When MgSbS2I (C2/m, No. 12) is calculated with r2SCAN+SOC, the formation enthalpy is -0.9 eV/atom.
When Rb2LiTcO4 (I-4, No. 82) is calculated with r2SCAN-L, the formation enthalpy is -1.8 eV/atom.
When Na3TaS4 (P-43m, No. 215) is calculated with PET-MAD-S 1.6 (machine-learned potential), the formation enthalpy is -1.3 eV/atom.
When TiAg2In (P4mm) is calculated with PBEsol, the formation enthalpy is -0.1 eV/atom.